Calculated properties

r²SCAN+rVV10 run on film of hexagonal InGaO3(0001) on rhombohedral Ba3Nb2O8(0001) finished: work of separation = 0.60 J/m^2, d_min (film–substrate) = 1.85 Å, interfacial dipole shift = 2.59 eV
HSE06 + SOC run on In0.9375Ga0.0625As0.8125P0.1875/InP heterojunction on InP(001) finished: conduction band step from In0.9375Ga0.0625As0.8125P0.1875 to InP = 0.382 eV, valence band step from InP to In0.9375Ga0.0625As0.8125P0.1875 = 0.478 eV, calculated energy gap of In0.9375Ga0.0625As0.8125P0.1875 = 0.523 eV, calculated energy gap of InP = 1.384 eV
r²SCAN+rVV10 run on film of tetragonal MnIr(112) on cubic ZnS(110) finished: d_min (film–substrate) = 2.24 Å, interfacial dipole shift = -0.71 eV
r²SCAN run on ZrGe2 on 4H-SiC(0001) finished: interfacial energy = 1.57 J/m^2
r²SCAN+rVV10 with HSE06 band edges run on C2/m As2Te3(201) on P63/mmc WS2(0001) finished: valence band step from WS2 to As2Te3 = 0.31 eV, conduction band step from WS2 to As2Te3 = -0.53 eV
r²SCAN with HSE06 band edges run on MgAu/AlAs(001) Schottky junction (remark: this method failed its lab check) finished: Schottky barrier height for electrons = 1.11 eV, Schottky barrier height for holes = 0.88 eV
r²SCAN run on ErSi/InGaAs2(110) Schottky junction finished: interfacial energy = -0.59 J/m^2
r²SCAN with HSE06 band edges run on crystalline NbTiC2/a-ZrO2, with 4.5 O/nm² at the interface (remark: a learned potential made the glass; doubtful) finished: Schottky barrier height for holes = 4.188 eV
r²SCAN run on GaSi/a-HfSiO4 (remark: a learned potential made the glass; this method failed a lab check: effective work function on HfO₂) finished: effective work function = 4.184 eV
HSE06 run on Bi2Te3 [R-3m] finished: calculated band gap with SOC = 0.27 eV [expt.: Bi2Te3 (tetradymite-type, R-3m): band gap = 0.13 eV (300 K)]
r²SCAN+rVV10 run on film of orthorhombic PbZrO3(100) on monoclinic HfO2(111) finished: work of separation = 1.05 J/m^2, d_min (film–substrate) = 2.07 Å, interfacial dipole shift = -0.20 eV
r²SCAN run on ErAu2/6H-SiC(0001) Schottky junction finished: interfacial energy = 1.88 J/m^2
r²SCAN+rVV10 run on film of orthorhombic ZrO2(100) on tetragonal ZrGeO4(001) finished: work of separation = 3.08 J/m^2, d_min (film–substrate) = 2.14 Å, interfacial dipole shift = 0.06 eV
r²SCAN with HSE06 band edges run on TaSi2/Si(111) Schottky junction, with Pt segregated at the interface (remark: this method failed its lab check) finished: Schottky barrier height for electrons = 0.73 eV, Schottky barrier height for holes = 0.39 eV
r²SCAN run on Tl/Ge(110) Schottky junction finished: interfacial energy = 0.72 J/m^2
r²SCAN with HSE06 band edges run on Cu3Se2/Si(100) Schottky junction (remark: this method failed its lab check) finished: Schottky barrier height for electrons = 0.70 eV, Schottky barrier height for holes = 0.42 eV